RPBE//r2SCAN+rVV10 run on (001)-(2×1) surface of Si, clean away from the reaction site, reaction SiH2Cl* → SiHCl* + H* (decomposition of an adsorbed fragment; the group's H moves to a surface Si atom that is bonded to its site, and its Si atom bonds to a surface Si atom that is bonded to its site) at neighbouring atoms of two dimers in one row (Si-SiH2Cl and Si-Cl), 2.36 nm² cell (remark: r2SCAN+rVV10 missed its lab check on barriers; a bare dimer is flat rather than buckled in some state) finished: activation barrier = 0.62 eV, reverse barrier = 0.56 eV
RPBE run on single Ru adatom on a coherently strained Pd bilayer on a substrate of Mo(110) (remark: the same calculation in r2SCAN+rVV10 missed its lab check on metal adatoms; the adatom is metastable, as it's lower once it enters or rearranges the surface; the adatom is partly embedded, or the surface buckles under it; probably depends on the cell's size; the added element's arrangement is assumed) finished: adsorption energy from the free atom (negative if bound) = -3.725 eV
r2SCAN+rVV10//PBE0-D3(BJ) run on gas-phase reaction RuCl2(CO)3 → RuCl(CO)3 + Cl (remark: not checked against measurements) finished: reaction enthalpy at 298 K = 313.8 kJ/mol
HISS run on O vacancy occupied by a single H atom in amorphous In-Ga-Zn-O (In:Ga:Zn = 2:1:1), mean over sites, Fermi level at the conduction band minimum, against ½O2 and ½H2 (remark: a learned potential made the glass; not checked against measurements; some of its traps are shallow in r2SCAN, and may ionise in a larger cell) finished: formation energy (charge -1) = 4.87 eV